Computed values

Task: estimate the HSE06 result for AlB2-type chromium diboride (applied [1-100]–[11-20] shear of +2.25%) (remark: without LO-TO splitting).
Answer: highest zone-center phonon frequency 948 cm-1

Q: What does HSE06 give for Cu3VSe3Te in R3m (remark: without LO-TO splitting)?
A: The highest zone-center phonon frequency is 357 cm-1.

Task: estimate the PET-OMAD-S+D3(BJ) (machine-learned potential) result for As4 Ba3 Mg2 in C2/m (under an applied pressure of 6 GPa) (remark: without LO-TO splitting).
Answer: highest zone-center phonon frequency 312 cm-1

Task: estimate the PBEsol result for Al2 Se1 Y2 in R-3m (remark: without LO-TO splitting).
Answer: highest zone-center phonon frequency 454 cm-1